Calculated properties

formula & space group & theory & calculated energy gap [eV] \\
\hline
InZr$_{2}$Hf$_{2}$ & P2$_{1}$/m & DFT-r2SCAN & 0.00 \\